Computed values

Task: estimate the r²SCAN result for amorphous Fe70B24W6 (remark: a learned potential made the glass).
Answer: ρ 8.31 g/cc

Q: What does r²SCAN give for amorphous Fe86Hf8C6 (remark: a learned potential made the glass)?
A: The ρ is 8.44 g/cc.

Q: What does r2SCAN+rVV10 give for amorphous Nb67Ta14Ga10Ti9 oxide (remark: a learned potential made the glass)?
A: The ρ is 4.560 g/cc, the Young's modulus (Y) is 71.206 GPa, the average cation coordination number is 5.489, the mean bond length ⟨d⟩ is 1.949 Å and the formation energy is -2.827 eV/atom.

Task: estimate the r2SCAN+rVV10 result for melt-quenched amorphous Ge₉Se₉₁ (remark: a learned potential made the glass).
Answer: ρ 4.172 g/cc, Young's modulus (Y) 11.624 GPa, CN_avg 2.177, mean bond length ⟨d⟩ 2.367 Å and formation energy 0.010 eV/atom

Q: What does r2SCAN+rVV10 give for melt-quenched amorphous Al₀.₃₅Zn₀.₃₄In₀.₃₁O₁.₃₃ (remark: a learned potential made the glass)?
A: The ρ is 5.175 g/cc, the Young's modulus (Y) is 112.345 GPa, the average cation coordination number is 4.643, the mean bond length ⟨d⟩ is 1.983 Å and the formation energy is -2.244 eV/atom.

Task: estimate the a learned potential result for melt-quenched amorphous Si₀.₅₆Al₀.₄₄O₁.₇₈.
Answer: ρ 2.432 g/cc, number density 72.596 atoms/nm³ and average cation coordination number 4.110

Task: estimate the r2SCAN+rVV10 result for melt-quenched amorphous In₁₂Si₃₇Te₅₁ (remark: a learned potential made the glass).
Answer: ρ 4.584 g/cc, Young's modulus (Y) 27.984 GPa, CN_avg 2.990, mean bond length ⟨d⟩ 2.583 Å and formation energy -0.041 eV/atom

Task: estimate the r2SCAN+rVV10 result for melt-quenched amorphous Si₀.₈₈B₀.₁₂OxNy (N/(N+O) = 0.84) (remark: a learned potential made the glass).
Answer: ρ 2.881 g/cc, Young's modulus (Y) 217.566 GPa, average cation coordination number 3.882, mean bond length ⟨d⟩ 1.701 Å and formation energy -1.283 eV/atom

Q: What does r2SCAN+rVV10 give for melt-quenched amorphous Ga₁₆Se₅₂Te₃₂ (remark: a learned potential made the glass)?
A: The ρ is 4.991 g/cc, the Young's modulus (Y) is 20.100 GPa, the CN_avg is 2.543, the mean bond length ⟨d⟩ is 2.529 Å and the formation energy is -0.180 eV/atom.

Task: estimate the r2SCAN+rVV10 result for melt-quenched amorphous Ga₀.₅₂In₀.₃₅W₀.₁₃O₁.₆₉₅ (remark: a learned potential made the glass).
Answer: ρ 6.152 g/cc, Young's modulus (Y) 99.835 GPa, average cation coordination number 5.032, mean bond length ⟨d⟩ 1.983 Å and formation energy -1.979 eV/atom

Q: What does r2SCAN+rVV10 give for amorphous Ge11Sb11Se78 (remark: a learned potential made the glass)?
A: The ρ is 4.494 g/cc, the Young's modulus (Y) is 14.728 GPa, the CN_avg is 2.361, the mean bond length ⟨d⟩ is 2.449 Å and the formation energy is -0.074 eV/atom.

Q: What does a learned potential give for melt-quenched amorphous As₂₇Sb₁₂Se₅₁.₂Te₉.₈?
A: The ρ is 4.692 g/cc and the number density is 32.201 atoms/nm³.

Task: estimate the r2SCAN+rVV10 result for melt-quenched amorphous Hf₀.₅₅Al₀.₃₇Ti₀.₀₈O₁.₈₁₅ (remark: a learned potential made the glass).
Answer: ρ 7.194 g/cc, Young's modulus (Y) 163.467 GPa, average cation coordination number 5.744, mean bond length ⟨d⟩ 2.006 Å and formation energy -3.524 eV/atom

Task: estimate the r²SCAN result for a-Al₁₃Hf₁₈Mo₄₉W₂₀ (remark: a learned potential made the glass).
Answer: ρ 11.642 g/cc, CN_avg 12.72, mean bond length ⟨d⟩ 2.916 Å and formation energy 0.138 eV/atom

Task: estimate the r2SCAN+rVV10 result for melt-quenched amorphous Hf₀.₃₆La₀.₂₆Si₀.₂₆Ti₀.₁₂O₁.₈₇ (remark: a learned potential made the glass).
Answer: ρ 6.17 g/cc

Task: estimate the r2SCAN+rVV10 result for melt-quenched amorphous Nb₀.₅La₀.₂₇Al₀.₂₃O₂ (remark: a learned potential made the glass).
Answer: ρ 4.90 g/cc

Task: estimate the r²SCAN result for a-Fe₀.₇Hf₀.₂W₀.₁ (remark: a learned potential made the glass; some cells are partly ordered).
Answer: ρ 11.0 g/cc

Q: What does r²SCAN give for a-B₃₂Fe₆₀Y₈ (remark: a learned potential made the glass)?
A: The ρ is 6.58 g/cc.

Task: estimate the r2SCAN+rVV10 result for amorphous Al70Si22Ti8 oxide (remark: a learned potential made the glass).
Answer: ρ 3.06 g/cc

Q: What does r2SCAN+rVV10 give for amorphous In48Hf24Sn16W12 oxide (remark: a learned potential made the glass)?
A: The ρ is 7.423 g/cc, the Young's modulus (Y) is 104.902 GPa, the average cation coordination number is 5.837, the mean bond length ⟨d⟩ is 2.099 Å and the formation energy is -2.320 eV/atom.

Task: estimate the r2SCAN+rVV10 result for melt-quenched amorphous Ti₀.₈₅Bi₀.₁₅O₁.₉₂₅ (remark: a learned potential made the glass).
Answer: ρ 4.86 g/cc

Task: estimate the a learned potential result for melt-quenched amorphous Si₀.₆Mg₀.₄O₁.₆.
Answer: ρ 2.514 g/cc, number density 75.443 atoms/nm³ and average cation coordination number 4.279

Q: What does r2SCAN+rVV10 give for melt-quenched amorphous Si₀.₇₅Zr₀.₂₅OxNy (N/(N+O) = 0.56) (remark: a learned potential made the glass)?
A: The ρ is 3.528 g/cc, the Young's modulus (Y) is 150.445 GPa, the average cation coordination number is 4.433, the mean bond length ⟨d⟩ is 1.851 Å and the formation energy is -1.989 eV/atom.

Task: estimate the r²SCAN result for melt-quenched amorphous Ir₂₉N₁₃Ni₅₃Si₅ (remark: a learned potential made the glass).
Answer: ρ 12.7 g/cc

Task: estimate the a learned potential result for melt-quenched amorphous Si₀.₇₉La₀.₂₁OxNy (N/(N+O) = 0.18).
Answer: ρ 3.360 g/cc, number density 70.567 atoms/nm³ and average cation coordination number 4.600

Q: What does r2SCAN+rVV10 give for melt-quenched amorphous Zr₀.₄La₀.₃₈Ba₀.₁₅Ge₀.₀₇O₁.₆₆ (remark: a learned potential made the glass)?
A: The ρ is 5.63 g/cc.

Task: estimate the r2SCAN+rVV10 result for amorphous Zn38In33Sn29 oxide (remark: a learned potential made the glass).
Answer: ρ 6.458 g/cc, Young's modulus (Y) 112.130 GPa, average cation coordination number 5.181, mean bond length ⟨d⟩ 2.080 Å and formation energy -1.703 eV/atom

Q: What does r2SCAN+rVV10 give for melt-quenched amorphous Zr₀.₅₃La₀.₂₃Hf₀.₁₂Ti₀.₁₂O₁.₈₈₅ (remark: a learned potential made the glass)?
A: The ρ is 5.95 g/cc.

Task: estimate the r2SCAN+rVV10 result for melt-quenched amorphous Si₀.₅₈Al₀.₂₄Sr₀.₁₁B₀.₀₇O₁.₇₃₅ (remark: a learned potential made the glass).
Answer: ρ 2.615 g/cc, Young's modulus (Y) 65.438 GPa, average cation coordination number 4.280, mean bond length ⟨d⟩ 1.827 Å and formation energy -3.045 eV/atom

Task: estimate the r2SCAN+rVV10 result for amorphous In16.7Ga11.4Zr9.9O62 (remark: a learned potential made the glass).
Answer: ρ 5.96 g/cc

Q: What does r2SCAN+rVV10 give for melt-quenched amorphous Hf₀.₇Ta₀.₁₆Si₀.₁₄O₂.₀₈ (remark: a learned potential made the glass)?
A: The ρ is 8.24 g/cc.

Q: What does r2SCAN+rVV10 give for melt-quenched amorphous Si₀.₅₄Al₀.₄₆O₁.₇₇ (remark: a learned potential made the glass)?
A: The ρ is 2.588 g/cc, the Young's modulus (Y) is 83.666 GPa, the average cation coordination number is 4.152, the mean bond length ⟨d⟩ is 1.703 Å and the formation energy is -3.025 eV/atom.